Simulation summary

compound; space group; theory; cell volume per atom [A^3/atom]
Pb₂SnTiO₆; Pmm2, no. 25; DFT-PBE; 14.9
TaWMo₂P₄; Cm, no. 8; SevenNet-0 (machine-learned potential); 14.9